Computed values

At the harmonic transition-state theory on RPBE//rev-vdW-DF2 level, SiH2Cl2(ads) → SiHCl2(ads) + H(ads) on iPr-amd-precovered (1.3 nm⁻²) Co/Si-terminated CoSi(100) (1.56 nm² cell, iPr-amd: N,N'-diisopropylacetamidinate) (remark: it may split as it lands) shows a log10 of the forward rate constant in s⁻¹ at 200 °C of 10.6, a log10 of the forward rate constant in s⁻¹ at 300 °C of 11.1 and a log10 of the forward rate constant in s⁻¹ at 400 °C of 11.5.
At the optB88-vdW//rev-vdW-DF2 level, the reaction Si2H6* → SiH3SiH2* + H* on Rh(211) precovered with 5.6 Cl per nm² (1.07 nm² cell) (remark: the same calculation in rev-vdW-DF2 missed its lab check on clean surfaces' barriers; the saddle has no imaginary mode on a rigid slab; the saddle is mainly another motion than the bond's breaking) shows an apparent activation energy relative to the gas-phase reactant of -0.35 eV.
At the r²SCAN on HSE06 geometries level, a pair made of F at an interstitial site and a S substitutional in diamond cubic silicon (charge 0, spin 1/2, about Cs symmetry, nucleus: Si with 4 Si at 2.36 to 2.37 Å, 5.88 Å from the atom with the most spin, mean of 2 alike) (remark: probably depends on the cell's size; sensitive to the k-mesh; the isotropic part lacks core polarization) shows an isotropic ²⁹Si hyperfine parameter A_iso of -20.8 MHz and a ²⁹Si dipolar hyperfine coupling T (A∥ = a_iso + 2T) of -0.36 MHz.
According to RPBE ΔSCF on r²SCAN+rVV10 geometries, an O atom (in O3Ru; bonded to Ru, and to Si and Co of the surface) of reacted RuO4 (split into O3Ru (on Co and Si) and O (on Co and Si)) on bare CoSi2(111), ending in a Si-Co-Si trilayer (coverage 0.91 per nm²) (remark: not checked against measurements; other products may be lower) has a BE(O 1s) + Φ(adsorbate-free surface) − BE(O 1s, O bonded to Ru in RuO4 gas) of -3.65 eV.
At the r²SCAN level, an O atom (bonded to 2 In and 2 Zn; 3.61 Å from the defect) at interstitial H (charge -1; as a hydroxyl; nearest metals Zn at 2.3 Å, Zn at 2.4 Å, In at 2.5 Å, Zn at 2.7 Å and Ga at 2.8 Å) in amorphous 5:1:3 indium-gallium-zinc oxide (remark: such values missed their lab check; a learned potential made the glass; the structure isn't a minimum in HSE06; it may ionize in a larger cell; metals trap two of the electrons, and in HSE06 such forms are almost never as stable as charge +1; includes a lasting rearrangement of the glass; the sign means little, as η is near 1) shows a ¹⁷O C_Q of -2.69 MHz and a quadrupolar asymmetry of 0.96.
At the PBEsol on HSE06 geometries level, a pair made of O at an interstitial site and a Si antisite on the C site in 4H-silicon carbide (4H polytype, charge -1, spin 1/2, on the hexagonal site of C, about Cs symmetry, nucleus: Si with 1 O at 1.82 Å and 4 Si at 2.15 to 2.24 Å, part of the defect and with the most spin) (remark: this charge is never the stable one) shows a Voronoi spin population of the atom of 0.194 electrons.
According to PBEsol on r²SCAN geometries, Sn migration by the vacancy mechanism in ZrC (Fm-3m) (on Zr's site, paired with a vacancy of Zr) (remark: not checked against measurements; a lower path may be missing; activation energies built on it missed their lab check) has an activation energy for migration in three dimensions of 6.18 eV and an E_saddle,max (solute hops) − E_min (solute–vacancy pair) of 4.55 eV.
According to HSE06, a pair made of a missing N atom and a Sc-on-Al substitution in wurtzite aluminum nitride (P63mc) (charge 0, spin 1/2, about Cs symmetry, nucleus: N with 4 Al at 1.89 to 1.92 Å, 3.58 Å from the atom with the most spin, mean of 2 alike) has a nitrogen-14 hyperfine interaction tensor eigenvalue closest to zero of 4.97 MHz, a ¹⁴N A-tensor eigenvalue of intermediate magnitude of 5.05 MHz, a largest-magnitude principal component of the nitrogen-14 hyperfine interaction of 7.07 MHz and a core-polarization correction to the ¹⁴N Fermi-contact hyperfine coupling of -0.47 MHz.
At the PBEsol level, diplatinum silicide (I4/mmm) (fully relaxed (011)[100] shear deformation) (remark: the same calculation in r2SCAN missed its lab check; the crystal gives way abruptly) shows an ideal shear strength (ISS) taken as the first peak in true stress of 8.53 GPa.
At the PBEsol level, polar Pca2₁ Hf0.5Zr0.5O2 containing La on 12.5% of cation sites together with compensating O-site vacancies on 3.12% of O sites ((001)-oriented film at 0% epitaxial strain, biaxial, one Hf14Zr14La4O62 special quasirandom structure, uniform switching through the Pbcm phase, oxygen ions passing through the cation planes) (remark: not checked against measurements; includes an atom's hop to another site) shows a ΔEsw (switching barrier) of 173.0 meV per formula unit, a reaction energy of polarization switching, E_final − E_initial, without dopant rearrangement of 50.8 meV per formula unit and a half the switched polarization along c of 74.4 μC/cm².
According to HSE06, a pair made of a missing O atom and a F-on-O substitution in cubic yttrium oxide (Ia-3) (charge 0, spin 1/2, about C1 symmetry, nucleus: O with 4 Y at 2.21 to 2.29 Å, 4.4 Å from the atom with the most spin) has a ¹⁷O principal hyperfine coupling constant (smallest in magnitude) of -7.08 MHz, an intermediate-magnitude principal value of the ¹⁷O hyperfine tensor of -7.23 MHz, a ¹⁷O principal hyperfine coupling constant (largest in magnitude) of -15.4 MHz and a core contribution to the ¹⁷O Fermi contact term of 1.76 MHz.
At the r²SCAN+rVV10 on rescaled r²SCAN geometries level, B trapped at a vacancy of N in TiAlN2 (I41/amd) (B next to 3 Ti and 3 Al, including the vacancy's formation, B taken from B2H6 with release of H2, removed N referred to the pure element) (remark: not checked against measurements) shows a solution energy E_sol excluding zero-point energy of 3.98 eV and an E_sol incl. r2SCAN ZPE of 3.67 eV.
According to LC-ωPBE-D3(BJ)/SMD//B3LYP-D4, the HF + AlCl2(SbH2)(H2O) reaction yielding AlFCl2(H2O) + SbH3 in water (purely implicit solvation in pure water, undissociated molecules at 1 M) (remark: checked against only a few measurements; the continuum hydrates HF too weakly) has a ΔG_rxn at 25 °C of -127.0 kJ/mol.
At the r²SCAN level, an O atom (of a hydroxyl; neighbours Ga at 2.03 Å (which has 6 O), Zn at 2.12 Å (5 O), In at 2.20 Å (6 O); H at 1.008 Å; 1.01 Å from the defect) at interstitial H (charge -1; as a hydroxyl; nearest metals Zn at 2.3 Å, Zn at 2.4 Å, In at 2.6 Å, Ga at 2.6 Å and Ga at 2.7 Å) in amorphous 2:3:1 indium-gallium-zinc oxide (remark: not checked against measurements; a learned potential made the glass; metals trap two of the electrons, and in HSE06 such forms are almost never as stable as charge +1; includes a lasting rearrangement of the glass; without the cell's charged background, about 0.2 eV higher per unit of positive charge; with the core hole its sign may differ) shows a ΔEB(O 1s, initial state) with respect to the pristine-film O average of 0.21 eV and an initial-state O 1s core-level shift (CLS) from the same atom's binding energy in the pristine structure of 0.78 eV.
According to transition-state theory on RPBE//r²SCAN+rVV10, the reaction MeOH → OMe* + H* (dissociative adsorption) on bare monoclinic WO3(001) (1.08 nm² cell) (remark: r2SCAN+rVV10 missed its lab check on barriers; the saddle may be that of another motion) has a log10 of the rate in s⁻¹ per unoccupied site for gas-phase reactant at 1 Torr crossing the barrier at 200 °C of -11.4, a log10 of the rate in s⁻¹ per unoccupied site for gas-phase reactant at 1 Torr crossing the barrier at 300 °C of -9.2, a log10 of the rate in s⁻¹ per unoccupied site for gas-phase reactant at 1 Torr crossing the barrier at 400 °C of -7.7, a log10 of the rate constant in s⁻¹ from the adsorbed state at 100 °C of -5.9, a log10 of the rate constant in s⁻¹ from the adsorbed state at 200 °C of -1.9 and a log10 of the rate constant in s⁻¹ from the adsorbed state at 300 °C of 0.7.
According to one-shot HSE06 on r²SCAN+rVV10 orbitals and geometries, a substrate-free ultrathin film of anatase-type TiO2 (parent space group I41/amd, (101) orientation, 6 cation layers) (unpassivated slab, 2×1 in-plane supercell, 1 La in place of Ti and 1 H interstitial per 39 Å², dopants in the outermost cation plane) (remark: not checked against measurements; one-shot gaps come out too wide in this compound; the k-mesh can miss a band edge) has an electron affinity (EA) at the face closest to the dopants of 1.97 eV, an EA (far face) of 4.26 eV and a theoretical electronic band gap (counting any surface states) of 4.12 eV.
According to PBEsol on rescaled r²SCAN geometries, the Zr_Cu–S_Cu defect pair in copper (Fm-3m) (108-site supercell, pair separation 3.15 Å, lattice-site separation 3.57 Å, 4 common host neighbors) (remark: the same calculation in r2SCAN missed its lab check on indium's pairs in Cu and Ag) has a binding energy of the complex (positive if association is favoured) of -0.097 eV.
At the r²SCAN level, an ordered alloy with Sb on 1 of 16 Ge sites in Ge (Fd-3m) (neutral Ge15Sb cell of symmetry R3m, in tension along [111], other stresses relaxed) shows a lateral strain in the [1-10] direction at 15% elongation of -2.0 %, a lateral strain in the [1-10] direction at 17.5% elongation of -2.1 %, a lateral strain in the [1-10] direction at 20% elongation of -2.1 % and a lateral strain in the [1-10] direction at 22.5% elongation of -1.8 %.
According to HSE06 on r²SCAN geometries, an O atom (neighbours Ga at 1.92 Å (which has 5 O), In at 2.05 Å (6 O), In at 2.08 Å (6 O); H at 2.19 Å; 2.19 Å from the defect) at interstitial H (charge -1; as H on metal; nearest metals Ga at 1.5 Å, In at 2.3 Å, Ga at 2.3 Å, Ga at 3.5 Å and Ga at 3.5 Å) in amorphous In-Ga-O with In:Ga = 1:5 (remark: such values missed their lab check; a learned potential made the glass; usually not the lowest form at this charge; includes a lasting rearrangement of the glass) has a ¹⁷O C_Q of 5.28 MHz and a quadrupolar asymmetry of 0.40.
At the ωB97M-V/SMD//B3LYP-D4 level, the aqueous cleavage of the Ge-Ge bond of Ge(GeH3)(OH)2-GeH3 (a cluster model of germanium) by HF with HCl (3 additional explicit water molecules, 1 M preassociated etchant, associative pathway) (remark: this method missed its lab check) shows a complexation free energy at 25 °C (reactant complex minus separated reactants) of -2.2 kJ/mol.
At the r²SCAN+rVV10 level, a 4-atom Co cluster on bare IrO2(110) (unreacted with the surface) (remark: this method missed its lab check; the thin slab distorts) shows a total energy difference, heaped or upright configuration minus flat-lying configuration of 1.16 eV.
According to PBEsol + Landauer transport, Ti substituting for Ni at the Σ9 (221)[1-10] symmetric tilt grain boundary in CsCl-type NiAl (1.35 solute atoms per nm²) (remark: the same calculation in r2SCAN missed its lab check on pure metals' clean boundaries; a lower structure may exist; may not be converged) has a ΔγGB (specific resistance change from the clean GB) of 0.030 fΩ m², an area-specific resistance of 1.09 fΩ m², an average electron reflection coefficient of 53.7 % and a Landauer conductance divided by cross-sectional area of 0.4926 ×10¹⁵ S/m².
According to r²SCAN+rVV10, the reaction O-AlEt2* + H → O-AlEt* + C2H6 (ligand's removal by a hydrogen atom; following O-H* + AlEt3 → O-AlEt2* + C2H6; the grafted Al is bonded to one O and one OH of the surface) on α-cristobalite SiO2(101) slab with 4.9 single Si–OH groups per square nanometer of surface (1.63 nm² surface cell) has a ΔZPE (adsorbed reactants → transition state) of 0.06 eV, a zero-point vibrational energy (ZPVE) correction to the transition state energy with respect to the isolated reactants of 0.07 eV, a zero-point correction to the adsorption energy of the unreacted molecule of 0.01 eV and a ZPE correction to the reaction energy from separated reactants to separated products of 0.26 eV.
According to G0W0@ωB97X-D3(BJ)//ωB97X-D3(BJ), gaseous Ga(SiCl3)Cl2 (name: dichloro(trichlorosilyl)gallium) (remark: not checked against measurements) has an electron binding energy of occupied level 14, numbered downward from the highest with degenerate levels taken together of 27.0 eV, an electron binding energy of occupied level 15, numbered downward from the highest with degenerate levels taken together of 27.8 eV and an electron binding energy of occupied level 16, numbered downward from the highest with degenerate levels taken together of 27.8 eV.
According to TASK, interstitial H near the orthorhombic HfO2(100)/amorphous SiO2 interface (o-HfO2, d = 3.5 Å from interface 1, coordinated by 1 O for q = +1 and by 3 Hf for q = -1) (remark: one site in one model; the H stays a proton, with its electrons on the stack's own atoms; the same calculation in HSE06 missed its lab check) has a U_eff (q = 0) of -3.41 eV.
At the PBEsol on r²SCAN+rVV10 geometries level, a shorted capacitor of tetragonal (P42/nmc) HfO2 (100) between N-ended TiN(111) electrodes (8 cation planes thick, clamped to the polar phase's lattice, pseudocubic indices, fourfold axis in the plane along the polar phase's long axis, rock-salt TiN strained to fit the film, abrupt single-domain model) (remark: the same calculation in HSE06 missed its lab check; an electrode reconstructed) shows a (φn,top + φn,bottom)/2 of 1.65 eV and a valence band offset to the electrode Fermi level, averaged over both interfaces of 2.83 eV.
At the RPBE level, S segregated to the coincidence interface between Ru(0001) and Ta-terminated TaN(0001) in the WC structure (1 solute per 1.01 nm², 16:13 surface unit cell match, twist angle 13.9°, TaN strain 2.2% and 2.2%) (remark: the same calculation in r2SCAN missed its lab check; an idealized interface, with no sites tried inside the TaN; the conductor would break within itself first) shows a solute-induced change in the work of separation per solute atom in the Rice-Wang model, solute on the TaN side after fracture (negative = embrittling) of -4.24 eV.
At the LAK on r²SCAN geometries level, an O atom (bonded to 3 In and 1 Ga at 1.83 to 2.64 Å) in amorphous 3:2:1 indium-gallium-zinc oxide (sample 3, generated by quenching, no defect introduced) (remark: such values missed their lab check; a learned potential made the glass) shows a ¹⁷O C_Q of 2.80 MHz.
At the PBEsol ΔSCF on r²SCAN+rVV10 geometries level, a surface In atom (bonded to 5 O, and to Cl of the adsorbate; 1.3 Å below the adsorbate-free surface's top heavy atom) beside reacted HfCl4 (split into Cl3Hf (on In and O) and Cl (on In)) on hydroxylated bixbyite In2O3(111) surface with 3.4 bridging OH groups per nm² (surface coverage 0.56 nm⁻²) (remark: its lab check passed, but had no case like this; other products may be lower) shows an In 3d5/2 CLS relative to the substrate component of 0.43 eV.
According to LAK ΔSCF on r²SCAN geometries, an N atom (bonded to 5 Ti at 1.97 to 2.37 Å; 3.1 Å from the defect's centre; in the electrode's outer plane) at O on N's site (in the electrode's outer plane) in a stack of TiN(001)/m-ZrO2(010)/TiN(001) stack with 5.5 extra O atoms per nm² (remark: atoms' shifts narrowly missed their lab check; one small model of the interface) has a N 1s binding energy shift with respect to the same atom without the defect of 0.08 eV.
At the DD-PBE0 on HSE06 geometries level, a pair made of a missing O atom and a Ga-on-Al substitution in theta-alumina (charge -1, spin 1/2, on the Al site with 4 O at a mean 1.77 Å and the O site with 3 Al at a mean 1.79 Å, about C1 symmetry, nucleus: O with 3 Al at 1.75 to 1.86 Å, 3.37 Å from the atom with the most spin) shows an a_iso(¹⁷O) of -34.2 MHz, an axial component of the ¹⁷O hyperfine tensor, (A∥ − A_iso)/2 of -2.40 MHz, a ¹⁷O CQ of 4.10 MHz and a Voronoi spin population of the atom of 0.023 electrons.
According to PBEsol + Landauer transport, L12 Al3Sc Σ5 (310)[001] STGB containing Mg substituted for Sc (solute concentration per unit boundary area: 1.89 nm⁻²) (remark: the same calculation in r2SCAN missed its lab check on pure metals' clean boundaries; may not be converged) has a ΔγGB (specific resistance change from the clean GB) of -0.090 fΩ m², an area-specific resistance of 1.67 fΩ m², an average electron reflection coefficient of 49.3 % and a Landauer conductance divided by cross-sectional area of 0.2947 ×10¹⁵ S/m².